Computed values

Task: estimate the HSE06 result for monoclinic Cr2 Mg2 O7(110) (C2/m) (9.9 Å thin film) (remark: doubtful: it includes the strain energy of another functional's geometry).
Answer: surface energy 0.18 J/m²

Task: estimate the PET-OMat-S (machine-learned potential) result for the (001) surface of YFeAl4 (Pmma) (13.3 Å film).
Answer: surface energy 1.14 J/m²

Q: What does PBEsol give for the (100) surface of Ta3Ge2 (P4/mbm) (3.4 Å film)?
A: The surface energy is 2.53 J/m².

Task: estimate the optB88-vdW result for cubic Au1 Cu1 Hf1 In1(110) (F4̄3m) (9.2 Å thin film) (remark: doubtful: it includes the strain energy of another functional's geometry).
Answer: surface energy 1.30 J/m²

Task: estimate the PBEsol result for hexagonal Ag1 Ca3 Ga3 Sn2(101̄0) (P6̄2m) (12.5 Å thin film).
Answer: surface energy 0.83 J/m²

Task: estimate the LDA result for cubic Sb1 Ti3(111) (Pm3̄m) (11.8 Å thin film) (remark: doubtful: it includes the strain energy of another functional's geometry).
Answer: surface energy 1.60 J/m²

Task: estimate the r2SCAN result for tetragonal Ni3 W1 Zn2(110) (P4/mmm) (5.6 Å thin film).
Answer: surface energy 2.34 J/m²

Q: What does BEEF-vdW give for tetragonal Po3 Ra1(100) (P4/mbm) (4.1 Å thin film) (remark: doubtful: it includes the strain energy of another functional's geometry)?
A: The surface energy is 0.33 J/m².

Q: What does PBEsol give for tetragonal Co2 Fe6 N1(101) (I4/mmm) (16.5 Å thin film)?
A: The surface energy is 2.75 J/m².

Q: What does LDA give for rhombohedral Ni3 Sn2(101̄1) (R3̄m) (8.8 Å thin film) (remark: doubtful: it includes the strain energy of another functional's geometry)?
A: The surface energy is 1.40 J/m².

Task: estimate the r2SCAN result for monoclinic As1 Ba1 Pt2 Sb1(100) (P2₁/m) (9.4 Å thin film).
Answer: surface energy 0.66 J/m²

Q: What does r2SCAN+SOC give for cubic Ag3 Te1(111) (Pm3̄m) (9.8 Å thin film) (remark: doubtful: it includes the strain energy of another functional's geometry)?
A: The surface energy is 0.41 J/m².

Task: estimate the PET-OMat-S (machine-learned potential) result for the (11-20) surface of FePt3Ni3 (R3m) (5.3 Å film).
Answer: surface energy 2.19 J/m²

Q: What does vdW-DF give for wolframite NiWO₄(010) (5.6 Å thin film) (remark: not the ground state; doubtful: it includes the strain energy of another functional's geometry)?
A: The surface energy is 0.88 J/m².

Task: estimate the r2SCAN result for monoclinic Al4 Cu5 Ni1(010) (Cm) (8.1 Å thin film).
Answer: surface energy 1.55 J/m²

Task: estimate the PET-OMat-S+D3(BJ) (machine-learned potential) result for hexagonal Cu1 K1 Te1(112̄0) (P6₃/mmc) (4.4 Å thin film).
Answer: surface energy 0.48 J/m²

Task: estimate the HSE06 result for the (001) surface of Ti5VRh6 (Immm) (12.1 Å film) (remark: doubtful: it includes the strain energy of another functional's geometry).
Answer: surface energy 2.33 J/m²

Task: estimate the PET-OMat-S (machine-learned potential) result for monoclinic Al7 Ga2 W2(010) (C2/m) (4.1 Å thin film).
Answer: surface energy 1.30 J/m²

Q: What does LDA give for the (100) surface of TaPd3 (Pmmn) (11.3 Å film) (remark: doubtful: it includes the strain energy of another functional's geometry)?
A: The surface energy is 2.18 J/m².

Task: estimate the PET-OMat-S (machine-learned potential) result for trigonal ordered SrNi₂Ge₀.₅Si₀.₅(101̄0) (P3̄m1) (10.5 Å thin film).
Answer: surface energy 1.36 J/m²

Task: estimate the AM05 result for orthorhombic Co5 Cu2(100) (Immm) (6.2 Å thin film) (remark: doubtful: it includes the strain energy of another functional's geometry).
Answer: surface energy 2.84 J/m²

Task: estimate the r2SCAN result for the (010) surface of YHOS (P21/m) (7.7 Å film).
Answer: surface energy 0.77 J/m²

Q: What does MACE-MPA-0 (machine-learned potential) give for hexagonal As2 Au1 Hf6(101̄0) (P6̄2m) (19.3 Å thin film)?
A: The surface energy is 1.36 J/m².

Task: estimate the HSE06 result for tetragonal Cu1 Ni1 Rh1 Ta1(100) (I4̄m2) (3.8 Å thin film) (remark: doubtful: it includes the strain energy of another functional's geometry).
Answer: surface energy 2.52 J/m²